monoclinic O2Zr (P21/c), Sn_Zr-V_Zr, in the lowest form on its migration path by PBEsol (remark: a rival form or path lies close; not checked against measurements) → lowest principal value of the elastic dipole (positive if it expands the crystal) (charge -4, Fermi level at the valence band top) 5.4 eV, middle principal value of the elastic dipole (positive if it expands the crystal) (charge -4, Fermi level at the valence band top) 6.5 eV, highest principal value of the elastic dipole (positive if it expands the crystal) (charge -4, Fermi level at the valence band top) 22.4 eV
two-atom system of uncharged V and Pt in free space, lowest electronic state found, spin-unrestricted by scalar-relativistic Hartree-Fock (remark: unlike r2SCAN's) → net number of unpaired spins (0.5 Å apart) 5
clean Cu(111), reaction HfCp(NMe2)3 → C11H22HfN3* + H* (by C-H scission; HfCp(NMe2)3 = (cyclopentadienyl)tris(dimethylamido)hafnium) at a full inhibitor layer of 1-hexyne (bound by BuCCH → C6H9* + ½ H2; 6.1 per nm²), 1.48 nm² cell, gas at 10 Pa by transition-state theory on r2SCAN+rVV10 (remark: not checked against measurements; a surface atom is drawn up, over an unknown barrier; from a constrained structure, not a true saddle; with estimated vibrations) → Arrhenius activation energy of the reaction from the adsorbed state (250 °C) 4.66 eV, log10 of the prefactor of the reaction from the adsorbed state in s⁻¹ (250 °C) 12.7, log10 of the rate constant of the reaction from the adsorbed state in s⁻¹ (250 °C) -32.1, log10 of the reaction probability per collision (250 °C) -47.7
Cl-transfer step from adsorbed MoCl2 to the Mo(110) surface, MoCl2* → MoCl* + Cl* by r2SCAN+rVV10//rev-vdW-DF2 (remark: the same calculation in rev-vdW-DF2 missed its lab check) → activation barrier from the adsorbed reactant 0.35 eV
hydroxylated α-Al2O3(0001), with 15.3 bridging OH per nm², surface Al atom (bonded to 5 O; 1.3 Å below the adsorbate-free surface's top heavy atom) beside the adsorbed product of the step OH* + MeSO3H → O3SMe* + H2O, coverage 0.73 per nm² by HSE06 ΔSCF on r2SCAN+rVV10 geometries (remark: its lab check passed, but had no case like this; its calibration, in a metal, may not carry over; the product may have lower forms) → core-level Al 2p3/2 binding energy (from the vacuum level of the adsorbate-free surface, calibrated to one measured line) 77.96 eV
SiO2(101) (α-cristobalite, 4.9 single silanols/nm²), cell's unreacted O-H bonds (4, held in place) around the step O-H* + SiMe2(NMe2)2 → O-SiMe2(NMe2)* + HNMe2, 1.6 nm² cell by PBEsol Born charges (remark: not checked against measurements; rough, from few k-points) → summed infrared intensity of their stretches (before the step, field normal to the surface) 24 km/mol
the gas-phase dissociation ZnEt(OH)⁺ → Zn(OH) + C2H5⁺ by ωB97M-V//ωB97X-D3(BJ) (remark: not checked against measurements) → dissociation energy at 0 K 1.64 eV
SiZr2 (I4/mcm), Cl_i center by RPBE + defect scattering theory (remark: not checked against measurements) → residual resistivity in the dilute limit (averaged over directions) 43.7 μΩ cm per at.%
gas-phase reaction SiMe3(NMe2) + HF → SiMe3F + HNMe2 by r2SCAN-D4//PBE0-D3(BJ) (remark: not checked against measurements; the barrier from the reactants' complex may be much higher) → activation enthalpy at 298 K (one step, from separated reactants) 1.9 kJ/mol
2-atom iridium cluster on the (111) surface of iridium, lowest form found, unreacted with the surface by RPBE (remark: the same calculation in r2SCAN+rVV10 missed its lab check) → binding energy per atom against isolated adatoms (positive if bound) 0.34 eV, energy to detach one atom as an isolated adatom 0.67 eV, energy per atom relative to the bulk metal 1.47 eV, binding energy per atom against free atoms (positive if bound) 5.06 eV
SiH2Cl adsorbed on Si-terminated tetragonal MoSi2(112) precovered with 12.1 O per nm², 1.24 nm² cell by rev-vdW-DF2 (remark: this method missed its lab check on clean surfaces; the surface itself rearranges; an adsorbed state may be short-lived; the layer has a lower arrangement that the search missed; may include a further rebuilding of the surface) → change in adsorption energy from the clean surface (positive if weaker) 0.55 eV
the gas-phase reaction MoH2Cp2 + SiH3OSiOSiH3 → MoH(SiH(OSiH3)2)Cp2, second reactant: a molecular model of a twofold Si, which is a silylene; surface modeled: silica by PW6B95-D3(BJ)//ωB97X-D3(BJ) (remark: not checked against measurements) → activation enthalpy at 298 K (from separated reactants, singlet path) -7.2 kJ/mol